Computed values

Task: estimate the PBEsol ΔSCF on r2SCAN+rVV10 geometries result for a Ru atom (in C12H13Ru; bonded to 8 C, and to 3 Ru of the surface) of reacted (benzene)(1,3-cyclohexadiene)ruthenium (split into C12H13Ru (on Ru) and H (on Ru)) on pristine Ru(0001) (coverage 0.99 per nm²) (remark: its lab check passed, but had no case like this; other products may be lower; less sure for a transition metal in a compound).
Answer: binding energy E_b of the ruthenium 3d5/2 level with respect to the Fermi energy after calibration to one experimental line 280.05 eV and XPS chemical shift of Ru 3d5/2 from the substrate component 0.06 eV